First-principles data

scission of the Si-N bond of Si(OH)3-N(SiH3)2 (a Si3N4 model cluster) by H2PO4⁻ in aqueous solution, with 3 extra explicit water molecules and 1 M etchant, via an associative route by ωB97M-V/SMD//B3LYP-D4 (remark: this method missed its lab check) => complexation free energy at 25 °C (reactant complex minus separated reactants) 7.1 kJ mol⁻¹, relative Gibbs energy of TS1 (Si-O formation, 25 °C, separated reactants taken as zero) 36.6 kJ mol⁻¹, relative Gibbs energy of intermediate 1 (adduct, 25 °C, separated reactants = 0) 34.0 kJ mol⁻¹, Gibbs energy ΔG of transition state 2 (transfer of hydrogen) relative to the infinitely separated reactants at 25 °C 67.2 kJ mol⁻¹, free energy of intermediate 2 (an adduct) with respect to the isolated reactants at 25 °C 24.0 kJ mol⁻¹, ΔG(separated reactants → Si-N cleavage TS3) at 25 °C 24.7 kJ mol⁻¹
the aqueous oxidation of the Ge-Ge bond of Ge(GeH3)(OH)2-GeH3 (a cluster model of germanium) by HOCl, 3 further explicit waters, etchant at 1 mol/L, multistep oxidation by ωB97M-V/SMD//B3LYP-D4 (remark: this method missed its lab check) => complexation free energy at 25 °C (reactant complex minus separated reactants) 14.2 kJ mol⁻¹, relative Gibbs free energy of TS1 (Ge-O bond forming and 3 H transfers, 25 °C, separated reactants set to zero) 75.5 kJ mol⁻¹, ΔG of the adduct intermediate with respect to the separate reactants at 25 °C 20.6 kJ mol⁻¹, Gibbs energy of the second transition state relative to the separated reactants (Ge-O forms, Ge-Ge breaks and O-Cl breaks, 25 °C) 103.8 kJ/mol, Gibbs energy ΔG of the post-reactive complex relative to the reactants at infinite separation (25 °C) -296.3 kJ mol⁻¹
Si(NH2)(OH)2-OSiH3 + F⁻ reaction in water (Si–O cleavage, silicon oxynitride cluster model), with 3 extra explicit water molecules and 1 M etchant, via an associative route by DLPNO-CCSD(T)/CBS//B3LYP-D4 plus ωB97M-V/SMD solvation (remark: this method missed its lab check) => complexation free energy at 25 °C (reactant complex minus separated reactants) 21.4 kJ mol⁻¹, relative Gibbs energy of TS1 (Si-F formation, 25 °C, separated reactants taken as zero) 40.3 kJ mol⁻¹, ΔG of the adduct intermediate with respect to the separate reactants at 25 °C 26.5 kJ mol⁻¹, ΔG(isolated reactants → transition state 2) for cleavage of the Si–O bond at 25 °C 64.1 kJ mol⁻¹, Gibbs energy ΔG of the post-reactive complex relative to the reactants at infinite separation (25 °C) 11.0 kJ mol⁻¹
aqueous cleavage of the Si-O bond of Si(OH)-O at a bridgehead of the cage Si(OSiH2O)3SiH (a cluster model of SiO2) by HF2⁻, with 3 extra explicit water molecules and 1 M etchant, via an associative route by r2SCAN-D4/SMD//B3LYP-D4 (remark: this method missed its lab check) => complexation free energy at 25 °C (reactant complex minus separated reactants) 10.1 kJ mol⁻¹, relative Gibbs energy of TS1 (Si-F formation, 25 °C, separated reactants taken as zero) 39.3 kJ mol⁻¹, ΔG of the adduct intermediate with respect to the separate reactants at 25 °C 25.0 kJ mol⁻¹, free-energy change from the separated reactants to the second transition state (Si–O bond scission accompanied by hydrogen transfer) at 25 °C 30.8 kJ mol⁻¹, Gibbs energy ΔG of the post-reactive complex relative to the reactants at infinite separation (25 °C) -1.5 kJ mol⁻¹